First-principles data

r²SCAN+U gives CoGa₃O₆ in P2₁/m, #11 a ρ of 5.97 g cm⁻³ and an energy relative to the most stable decomposition products of 31 meV/atom.